Task: estimate the HISS result for the (100) surface of Hf4AlP (space group I422) (13.1 Å film).
Answer: work function 3.1 eV

Task: estimate the hybrid DFT (HSE06) result for the PtSbSe(010) surface (space group Pmn2₁) (10.3-Å-thick slab).
Answer: work function 4.4 eV

Q: What does r²SCAN+SOC give for the (10-10) surface of Sc6WSb2 (space group P-62m) (6.5 Å film)?
A: The work function is 3.2 eV.

Task: estimate the r²SCAN+rVV10 result for the Pt₂NiAg(112̄0) surface (space group R3̄m) (8.2-Å-thick slab).
Answer: work function 4.7 eV

Task: estimate the DFT (PBEsol) result for the Sc₂PAs(112̄0) surface (space group P6₃/mmc) (5.6-Å-thick slab).
Answer: work function 4.2 eV

Q: What does DFT (r2SCAN) give for the Y₂Al₃Si₂(100) surface (space group C2/m) (19.8-Å-thick slab)?
A: The work function is 3.7 eV.

Task: estimate the DFT (r2SCAN) result for the YCu₃Ga₂(101̄0) surface (space group P6₃/mmc) (7.1-Å-thick slab).
Answer: work function 4.2 eV

Q: What does hybrid DFT (HSE06) give for the IrRhPd(0001) surface (space group P3̄m1) (13.3-Å-thick slab)?
A: The work function is 5.1 eV.

Task: estimate the DFT (r2SCAN) result for the BaPdGe₃(100) surface (space group I4mm) (4.5-Å-thick slab).
Answer: work function 3.7 eV

Task: estimate the DFT (r2SCAN) result for the Zr₂Ag₄Zn₃(001) surface (space group Fmmm) (13.4-Å-thick slab).
Answer: work function 4.5 eV

Q: What does DFT (r2SCAN) give for the Pt₄Ag(101̄1) surface (space group R3̄m) (9.5-Å-thick slab)?
A: The work function is 5.3 eV.

Q: What does r²SCAN+SOC give for the PtPd₃Ag₂(001) surface (space group P2₁/m) (8.4-Å-thick slab)?
A: The work function is 4.7 eV.

Task: estimate the WC result for the NbZnGa(100) surface (space group P4/nmm) (9.2-Å-thick slab).
Answer: work function 4.4 eV

Task: estimate the BEEF-vdW result for the CaBi(110) surface (space group P4/mmm) (7.9-Å-thick slab).
Answer: work function 3.4 eV

Task: estimate the r²SCAN+SOC result for the (001) surface of Lu5Ir2 (space group C2/c) (10.4 Å film).
Answer: work function 3.4 eV

Task: estimate the DFT (PBEsol) result for the (110) surface of NbRh4Al5 (space group P4/mmm) (4.2 Å film) (remark: doubtful: the k-mesh, or the interpolation on it, may be too coarse).
Answer: work function 4.7 eV

Q: What does hybrid DFT (HSE06) give for the SrRhAs(112̄0) surface (space group P6₃/mmc) (6.2-Å-thick slab)?
A: The work function is 3.2 eV.

Q: What does hybrid DFT (HSE06) give for the YZr₃C₂S₂(112̄0) surface (space group P3m1) (6.9-Å-thick slab)?
A: The work function is 3.0 eV.

Task: estimate the DFT (r2SCAN) result for the TiAu₄(101) surface (space group I4/m) (13.5-Å-thick slab).
Answer: work function 5.1 eV

Task: estimate the DFT (r2SCAN) result for the ScNi₄As₂(001) surface (space group P4₂/mnm) (7.4-Å-thick slab).
Answer: work function 4.6 eV

Task: estimate the hybrid DFT (HSE06) result for the (311) surface plane of purple plague (gold dialuminide) (12.7-Å-thick slab).
Answer: work function 4.6 eV

Task: estimate the DFT (r2SCAN) result for the Au₂Ag₈In(001) surface (space group C2/m) (6.2-Å-thick slab).
Answer: work function 4.3 eV

Q: What does DFT (r2SCAN) give for the (110) surface of Sc4CoCu3 (space group P4/mmm) (6.7 Å film) (remark: doubtful)?
A: The work function is 3.6 eV.

Task: estimate the DFT (r2SCAN) result for the (001) surface of In2BiTe (space group Cmcm) (15.3 Å film).
Answer: work function 4.4 eV

Task: estimate the DFT (PBEsol) result for the SrRh₂Zn₂(100) surface (space group I4/mmm) (4.3-Å-thick slab).
Answer: work function 3.4 eV

Task: estimate the DFT (LDA) result for the Ti₂NbCo₃(001) surface (space group Imma) (17.6-Å-thick slab).
Answer: work function 4.1 eV

Task: estimate the BEEF-vdW result for the Ir₃Cu₂(101̄1) surface (space group R3̄m) (4.6-Å-thick slab) (remark: doubtful: the cells may differ in a second way, such as a distortion that only some of them made, so their differences needn't come from the stated change).
Answer: work function 5.3 eV

Task: estimate the HISS result for the Fr₂Ni₃Te₄(110) surface (space group Fmmm) (8.6-Å-thick slab) (remark: doubtful: the run may have ended in a false, metastable or unconverged electronic or spin state).
Answer: work function 3.3 eV

Task: estimate the DFT (r2SCAN) result for the Nb₃V(110) surface (space group Fm3̄m) (6.8-Å-thick slab).
Answer: work function 4.7 eV

Q: What does r²SCAN+rVV10 give for the Sr₂Ni₂As₂N(010) surface (space group C2/m) (7.9-Å-thick slab)?
A: The work function is 3.8 eV.

Q: What does MS1 give for the Hf₂TiN₂(001) surface (space group C2/m) (22.5-Å-thick slab)?
A: The work function is 3.1 eV.

Task: estimate the rVV10 result for a sheet of VTe5 (space group Cmcm) (1 layer) (remark: doubtful: the k-mesh, or the interpolation on it, may be too coarse).
Answer: work function 4.6 eV